Within r2SCAN+rVV10, one Ar atom in organosilicate glass (SiCOH) with CH3/Si = 2/3 (Si27C18O45H54 model) (at rest in the lowest-energy site of one cell, centered 2.79 Å from the nearest atom of the pristine glass, shortest contact Ar–H 2.89 Å) (remark: the glass is a bond-switching model) is found to have a net atomic charge on Ar (Bader) of 0.00 e, a maximum host-atom displacement of 0.14 angstrom and an E_strain (glass) of 0.00 eV.
One Ar atom in vitreous Si4O5N2 (transition-state structure in a ring of 6 Si, 1 N and 5 O atoms at the bottleneck of a single cell, with a closest contact of 2.54 Å (Ar–O), centered 1.97 Å from the nearest atom in the unperturbed amorphous network) was studied in r2SCAN+rVV10 (remark: a learned potential made the glass), where its net atomic charge on Ar (Bader) equals -0.02 e, its maximum host-atom displacement equals 0.61 angstrom and its E_strain (glass) equals 0.85 eV.
One Ar atom in vitreous Si3N4 (migration bottleneck of one amorphous cell, 6 Si and 6 N in the ring, nearest atom of the unperturbed glass 1.3 Å from the centre, shortest contact Ar···Si = 2.24 Å, at the saddle point) was studied in r2SCAN+rVV10 (remark: a learned potential made the glass; bonds of the glass change; a lower path may be missing), where its net atomic charge on Ar (Bader) equals -0.14 e, its maximum host-atom displacement equals 1.24 angstrom, its E_strain (glass) equals 3.53 eV and its residual network strain energy once the penetrant is removed equals 1.10 eV.
Within r2SCAN meta-GGA, the argon interstitial (Ar(i)) in copper dialuminide (#140) (preferred site, Ar with 8 Al and 4 Cu as neighbors, host Al displaced from regular lattice positions) is found to have a q_Bader(Ar) of -0.34 e and a volume of the Ar atom's Bader basin of 18.1 Å3.
One Ar atom in amorphous sp²-bonded BN (at one cell's bottleneck, in a ring of 6 B and 6 N atoms, centred 1.79 Å from the nearest atom of the undisturbed glass, closest contact Ar to B 2.42 Å, at the transition state) was studied in r2SCAN+rVV10 (remark: the glass is a bond-switching model), where its net atomic charge on Ar (Bader) equals -0.04 e, its maximum host-atom displacement equals 0.69 angstrom and its E_strain (glass) equals 1.44 eV.
One Ar atom in SiO2 (amorphous, Si:OH = 6:1, model formula Si36O75H6) (transition state at a single cell's bottleneck: centre to nearest atom of the empty glass 0.73 Å, shortest guest–glass separation Ar···H 2.52 Å) was studied in r2SCAN+rVV10 (remark: the glass is a bond-switching model), where its net atomic charge on Ar (Bader) equals 0.00 e, its maximum host-atom displacement equals 2.49 angstrom and its E_strain (glass) equals 0.88 eV.
One Ar atom in hydrogenated amorphous silicon carbonitride (a-SiCN:H, 21 at.% H, Si46N32C26H28 cell) (saddle point at one cell's bottleneck, ring of 6 Si + 3 C + 3 N, center 1.29 Å from the closest atom of the pristine glass, closest contact d(Ar–H) = 1.98 Å) was studied in r2SCAN+rVV10 (remark: the glass is a bond-switching model), where its net atomic charge on Ar (Bader) equals -0.06 e, its maximum host-atom displacement equals 2.60 angstrom and its E_strain (glass) equals 2.59 eV.
Within r2SCAN+rVV10, one Ar atom in borophosphosilicate glass with three B and two P to 14 Si (modelled as Si28B6P4O75) (at one cell's bottleneck, in a ring of 5 Si, 3 B, 2 P and 10 O atoms, centred 1.95 Å from the nearest atom of the undisturbed glass, closest contact Ar to B 2.56 Å, at the transition state) (remark: the glass is a bond-switching model) is found to have a net atomic charge on Ar (Bader) of 0.00 e, a maximum host-atom displacement of 0.94 angstrom and an E_strain (glass) of 0.81 eV.